{"compound": "orthorhombic-I HfO₂", "system": "point defect Er_Hf, in the growth limit that most favours this defect", "method": "r2SCAN with HSE06 band edges", "midgap formation energy [eV]": -0.33}